According to DFT (PBEsol), intragranular diffusion of W in bulk Ir (remark: the same calculation in r2SCAN missed its lab check) has an activation enthalpy of diffusion, including any defect formation enthalpy of 5.16 eV. At the DFT (PBEsol) level, a periodically ordered alloy containing 1 Si_As per 8 As lattice sites in GaAs [No. 216] (cell formula Ga8As7Si, SG F-43m, charge 0, shear plane (111), shear direction [11-2], other σ_ij = 0) (remark: not checked against measurements; earlier instabilities weren't tested) shows a theoretical shear strength at the first true-stress peak of 4.97 GPa, a γ_eng at τ_peak of 29.8 % and a change in ideal shear strength relative to the pure host of -1.4 %. At the HISS + one-dimensional multiphonon theory with HSE06 coupling level, H in an interstitial position neighboring Ti on the Si site in beta-Si3N4 (net magnetization 0 μB (q = +1), 1 μB (q = 0), metastable geometry for q = 0) (remark: other routes probably dominate; depends on where the coupling is taken; such values missed their lab check badly, and real capture can be far faster) shows a σ_p (direct multiphonon, 300 K, q = 0) of 1e-22 cm². According to HSE06 on r²SCAN+rVV10 geometries, Pca2₁ HfO2:N (3.12% anion-site substitution, 1.56% of O sites vacant for charge compensation) (lattice-matched to the (001) plane of the polar phase at -2% biaxial strain, in its own lowest-energy orientation, Hf32O61N2 supercell) (remark: not checked against measurements) has an E_HOMO − E_HOMO(polar Pca2_1 film), anion-aligned of -0.04 eV and a conduction-band offset relative to the polar Pca21 film (anion-aligned) of -0.03 eV. At the HSE06 on r²SCAN geometries level, an O atom (bonded to 4 In; 3.97 Å from the defect) at an O vacancy holding two H (charge 0; as two H on metals; the missing O was bonded to 3 In; nearest metals In at 2.0 Å, In at 2.1 Å, In at 2.2 Å, In at 3.3 Å and Zn at 3.3 Å) in amorphous InZnO_x (In/Zn = 5/1) (remark: such values missed their lab check; a learned potential made the glass) shows a C_Q (e²qQ/h) of ¹⁷O of -1.87 MHz. According to RPBE//r²SCAN+rVV10, the reaction AlEt3 → AlEt2* + Et* (dissociative adsorption) on unpassivated TiN(100) surface (1.16 nm² surface cell) (remark: r2SCAN+rVV10 missed its lab check on barriers) has an activation energy with respect to the adsorbed reactant of 1.20 eV, an apparent activation energy (TS relative to the separated reactants) of 1.14 eV and a backward reaction barrier of 0.03 eV. At the r²SCAN with semicore states level, an O atom (bonded to 2 In and 2 Ga at 1.98 to 2.54 Å) in amorphous InGaO_x (In/Ga = 1/1) (sample 5, generated by quenching, no defect introduced) (remark: such values missed their lab check; a learned potential made the glass) shows a C_Q (e²qQ/h) of ¹⁷O of 2.60 MHz. At the B3LYP-D4/C-PCM level, the intermediate in the aqueous cleavage of the Si-O bond of Si(OH)-O at a corner of the cube Si8O12, whose other corners bear H (a cluster model of SiO2) by HF (3 further explicit waters, etchant at 1 mol/L, associative path; at this point: adduct) shows a Si(central)–O(leaving) bond length of 1.730 Å, an internuclear separation R(Si–F) of the new bond of 1.727 Å and an angle between the newly formed bond and the leaving-group bond of 175 deg. At the RPBE//rev-vdW-DF2 level, the reaction Ni(EtCp)2(g) + 1/2 Si2Cl6(g) + 1/2 H2(g) → NiSi(s) + 2 cyclo[C(CHCH3)CHCHCHCH](g) + 3 HCl(g) (remark: this method missed its lab check, putting depositions too far uphill) shows a ZPE-uncorrected reaction energy (electronic energies only) of 2.13 eV, a Gibbs free energy of reaction at 200 °C and 1 bar partial pressure of each gas of -0.29 eV, a Gibbs free energy of reaction at 300 °C and 1 bar partial pressure of each gas of -0.73 eV and a Gibbs free energy of reaction at 400 °C and 1 bar partial pressure of each gas of -1.17 eV. According to DFT-LDA, polar Pca2₁ HfO2 with cation-site Sc and anion-site H fractions of 3.12% and 1.56% respectively (stress-free cell, one SQS of composition Hf31ScO63H, uniform +P to -P reversal, polar ↔ spacer layers) (remark: the same calculation in r2SCAN+rVV10 missed its lab check; another path to the same state is lower; real films switch at far lower fields) has an intrinsic switching field from the maximum slope of the energy path, forward of 23.3 MV/cm and an intrinsic switching field from the maximum slope of the energy path, backward of 21.9 MV/cm. At the harmonic transition-state theory on RPBE//rev-vdW-DF2 level, Cl loss from Ta(CH3)3Cl2* to give Ta(CH3)3Cl* and Cl* on the Si-terminated (10-12) facet of TaSi2 already carrying 6.5 I adatoms per nm² (surface cell area 1.53 nm²) (remark: the saddle has no imaginary mode on a rigid slab; the surface itself rearranges; the layer rearranges into a higher form than its reference, and a lower one may exist; the search may have missed a lower arrangement of the layer; the saddle is mainly another motion than the bond's breaking; may be too fast, as any rise to the separated fragments isn't counted) shows a log10 of the unblocked reaction probability per gas-surface encounter at 300 °C (no blocking by the layer) of -33.6. At the r²SCAN with semicore states level, an O atom (bonded to 2 Ga and 1 Zn at 1.80 to 1.97 Å) in amorphous In-Ga-Zn-O (In:Ga:Zn = 1:2:1) (sample 8, generated by quenching, no defect introduced) (remark: such values missed their lab check; a learned potential made the glass) shows a C_Q (e²qQ/h) of ¹⁷O of 5.56 MHz. At the DFT (PBEsol) level, (0001) cleavage with Au replacing Co atoms at the fracture plane in Co [No. 194] (4.78 Au atoms/nm² (1 per 4 primitive surface cells), charge-neutral supercell, cleaved between atomic layers 1.98 Å apart) (remark: not checked against measurements) shows a relaxed W_sep (total for the two surfaces) of 4.09 J/m2. At the r²SCAN+rVV10 on r²SCAN geometries level, the recoil ejection of H from the surface of initially clean Mo(110) with 14.3 H atoms added per nm² (outermost surface H, 3-fold coordinated to Mo, kicked straight out along the normal, lateral cell area 0.84 nm², 0 K) (remark: the same calculation in r2SCAN missed its lab check on differences between elements' cohesive energies) shows an unrelaxed binding energy of H (cost of removal as a neutral atom, all atoms fixed) of 3.21 eV. At the r²SCAN ΔSCF on HSE06 geometries level, an Al atom (bonded to 4 O at 1.75 to 1.87 Å; 2.4 Å from the defect's centre; 0.1 Å into the amorphous Al2O3 from the interface) at an O vacancy with added H (charge +3; 1.6 Å into the amorphous Al2O3 from the interface) in a stack of amorphous-Al2O3/β-Ga2O3(-201) stack (remark: atoms' shifts narrowly missed their lab check; one small model of the interface; the glass has partly ordered; includes a wider rearrangement of the stack; atoms move off their sites; the passivant doesn't stay bonded at the defect; the frozen core made Al's shifts 12% off in test molecules) shows an Al 2p CLS vs. mean BE inside defect-free a-Al2O3 of 0.84 eV. According to transition-state theory with Eckart tunneling on r²SCAN-D4//ωB97X-D3(BJ), the gas-phase proton-transfer reaction IrHF5 + H2 → IrH2F4 + HF (remark: the same calculation in ωB97M-V missed its lab check on rates; one step's saddle wasn't found in DFT; needs a change of spin, so may be far slower; a far lower saddle may exist; a path in another spin may be far faster; strong spin-orbit coupling is left out) has a log10 of the high-pressure-limit rate constant (cm³ molecule⁻¹ s⁻¹) at 100 °C for the doublet pathway of -34.8, a log10 of the high-pressure-limit rate constant (cm³ molecule⁻¹ s⁻¹) at 200 °C for the doublet pathway of -30.2, a log10 of the high-pressure-limit rate constant (cm³ molecule⁻¹ s⁻¹) at 300 °C for the doublet pathway of -26.9 and a log10 of the high-pressure-limit rate constant (cm³ molecule⁻¹ s⁻¹) at 400 °C for the doublet pathway of -24.6. At the r²SCAN+rVV10 level, polar orthorhombic HfO2 with Sn substituting for 6.25% of the cations ((001) film, 0% biaxial strain, Hf30Sn2O64 SQS cell, homogeneous polarization switching via Pbcm with O crossing the cation planes) (remark: not checked against measurements) shows a polarization switching barrier of 168.2 meV per formula unit, an energy of the switched state referenced to the as-built state, dopants staying on the same sites of 0.2 meV per formula unit and a ferroelectric polarization P_s along c, half of the total reversal 2P_s of 69.5 μC cm⁻². At the r²SCAN+rVV10 level, a wurtzite GaN (0001) slab model (space group P63mc, 7 cation layers, no substrate) (2×2 supercell, 3 OH⁻ added on the face P points toward and 3 H⁺ on the opposite face, 1 substitutional In_Ga per 35 Å² in the middle layers) (remark: not checked against measurements; sensitive to the arrangement of H; its sign can depend on which middle layer the dopants took) shows a dopant-induced shift in the vacuum-level step ΔE_vac (P+ surface minus P− surface) of -0.11 eV. According to ωB97M-V/SMD//B3LYP-D4, aq. ClO⁻ oxidation of SiHF2-SiH3 (Si-Si bond, Si cluster model) (stepwise oxidation mechanism, 3 additional explicit waters, etchant concentration 1 mol/L) (remark: this method missed its lab check; the change with temperature is unreliable; another path, with a much lower barrier, may be taken instead; a deeper minimum may come first, from which it would be higher; rough, as its top isn't a saddle; only the oxidant's O transfer was searched, and its Cl transfer may be much faster) has a maximum Gibbs energy rise from the reactants or any minimum to a later transition state at 80 °C of 43.5 kJ/mol and a log₁₀(k_TST/s⁻¹) per bond (80 °C, [etchant] = 1 M) of 6.4. According to RPBE//rev-vdW-DF2, the reaction Ni(iPr-dad)2* → Ni(iPr-dad)* + iPr-dad* on Al/Ni-terminated NiAl(110) precovered with 1.8 CH3CH(CH2)CH3 per nm² (1.64 nm² cell, iPr-dad: 1,4-diisopropyl-1,4-diazabutadiene) (remark: DFT didn't follow the whole path; the reactant is unbound in this method, so this means little) has a barrier height from the adsorbed reactant to the transition state of 2.45 eV. According to HSE06 on r²SCAN geometries, interstitial Ir in H-free amorphous SiOC at 9% C (q = 0, mean over supercells) (remark: not checked against measurements; the glass is a bond-switching model) has a migration barrier over 10 Å from the lowest-energy site of 2.49 eV. According to r²SCAN+rVV10, the reaction Si-O + CH3OH → Si-OCH3 + H-O of one molecule with one Si-O bond in amorphous SiO2 (OH/Si = 1/6, modeled as Si36O75H6) (scission of one 1.61 Å bond chosen for its low-energy product, with 4 O around the attacked silicon and 2 Si subtending 141° at the leaving oxygen) (remark: not checked against measurements; the glass is a bond-switching model) has an insertion energy of the intact molecule from the gas phase to a site beside the bond in the empty glass of -0.34 eV. At the r²SCAN-D4/SMD//B3LYP-D4 level, the aqueous cleavage of the Sc-O bond of Sc(OH)2(H2O)-OSi(OH)3 (a cluster model of a silicate of Sc) by HCl (3 further explicit waters, etchant at 1 mol/L, its parts already together, a path on which the metal first binds the new group) (remark: this method missed its lab check; the change with temperature is unreliable; the metal has fewer neighbors than in many solids, so may react far more easily than its film; the metal may hold too few waters; ωB97M-V's barriers on metals are below measured ones; forms with a further bridge, which can be much lower, were left out) shows a log10 of the Eyring rate constant per bond (s⁻¹) at 80 °C and 1 M preassociated etchant of 5.1. According to r²SCAN with semicore states, an O atom (bonded to 3 In at 2.08 to 2.14 Å) in amorphous InGaO_x (In/Ga = 2/1) (sample 4, generated by quenching, no defect introduced) (remark: such values missed their lab check; a learned potential made the glass) has a C_Q (e²qQ/h) of ¹⁷O of 2.27 MHz. According to ωB97M-V/C-PCM//B3LYP-D4, the aqueous cleavage of the Zr-O bond of Zr(OH)3-OZr(OH)3 (a cluster model of ZrO2) by acid hydrolysis with H3O⁺ (no further explicit waters, etchant at 1 mol/L, hydrolysis) (remark: this method missed its lab check; the change with temperature is unreliable; the metal has fewer neighbors than in many solids, so may react far more easily than its film; the metal may hold too few waters; with so few waters the barrier may be far off; ωB97M-V's barriers on metals are below measured ones; forms with a further bridge, which can be much lower, were left out) has a log₁₀(k_TST/s⁻¹) per bond (80 °C, [etchant] = 1 M) of -1.8 and a log₁₀(k_TST/s⁻¹) per bond (160 °C, [etchant] = 1 M) of 0.8. According to DFT (PBEsol), Na migration by the interstitial mechanism in zinc-blende ZnS [F-43m] (path: the lowest for long-range travel, charge +1) (remark: not checked against measurements) has a diffusion barrier of 0.94 eV, a migration volume ΔV_m = ∂E_m/∂P of 7.5 Å³, a lowest slope of migration energy vs. tensile biaxial strain in the (001) plane among hop orientations of -50 meV/%, a biaxial strain sensitivity of the activation energy for migration, (001) plane, tension positive, signed maximum over orientations of -16 meV/%, a (∂E_m/∂ε)_min over orientations, uniaxial stress along [110], tension positive of -69 meV/% and a highest change in migration barrier per unit tensile strain over all orientations, uniaxial stress along [110] of 22 meV/%. At the ωB97M-V/SMD//B3LYP-D4 level, transition state 2 in the aqueous-phase scission of the Si-Si bond of SiF3-SiH2OH, a cluster model of Si, by the OH⁻ anion (3 further explicit waters, etchant at 1 mol/L, associative path; at this point: Si-O forms, Si-Si breaks and H transfer) shows a Wiberg bond index (WBI) for the Si-Si bond to the departing group of 0.26, a central Si atomic charge (IAO) of 1.91 e, an IAO partial charge of the leaving silicon atom of 0.20 e and a Wiberg index of the developing Si···O bond of 0.58. At the HSE06 hybrid DFT level, extra O atom at an interstitial site near the amorphous HfO2/amorphous InGaZn4O7 interface (0.1 Å from interface 2 on the amorphous HfO2 side, bonded to 1 O when charged +2 and to 2 Hf + 1 In when charged -2, E_F at the valence-band top of amorphous InGaZn4O7, relative to molecular O2) (remark: one site in one model; not checked against measurements) shows an E_f (q = +2) of -1.93 eV, an E_f (q = +1) of -0.98 eV and an E_f (q = 0) of 0.74 eV. At the r²SCAN on HSE06 geometries level, N on the O site neighboring Cu on the Zn site in wurtzite ZnO (charge +3, spin 1/2, about Cs symmetry, nucleus: O with 1 Cu at 1.81 Å and 3 Zn at 1.96 to 2.02 Å, 2.84 Å from the atom with the most spin, mean of 2 alike) (remark: may be spin-contaminated; in a test radical the isotropic part was over 25% off the all-electron value) shows an isotropic hyperfine interaction with the oxygen-17 nucleus of -0.45 MHz and an anisotropic ¹⁷O hyperfine coupling constant b (A∥ = a + 2b) of 4.59 MHz. At the r²SCAN with HSE06 band edges level, P on the O site in YAG (Y3Al5O12) (remark: a further charge may be stable; this method missed its lab check) shows a maximum stable charge state, q_max of 7 e. At the HSE06 on r²SCAN geometries level, a Ga atom (bonded to 4 O; 2.77 Å from the defect) at interstitial H (charge -1; as a hydroxyl; nearest metals Zn at 2.6 Å, In at 2.7 Å, Ga at 2.8 Å, In at 2.9 Å and In at 2.9 Å) in amorphous In-Ga-Zn-O (In:Ga:Zn = 5:1:6) (remark: such values missed their lab check; a learned potential made the glass; it may ionize in a larger cell; metals trap two of the electrons, and in HSE06 such forms are almost never as stable as charge +1) shows a ⁷¹Ga QCC (C_Q) of 14.3 MHz. At the r²SCAN ΔSCF on r²SCAN+rVV10 geometries level, a Cl atom (bonded to Hf, and to 2 La of the surface) of intact adsorbed HfCl4 on hexagonal La2O3(0001) hydroxylated to 10.0 OH groups/nm² (surface coverage 0.83 nm⁻²) (remark: not checked against measurements; one of several forms of this termination; the surface is metastable, as it has a lower form; a bond of the surface opens) shows an initial-state contribution to the Cl 2p3/2 core-level shift relative to Cl bonded to Hf in gas-phase HfCl4 of -2.71 eV.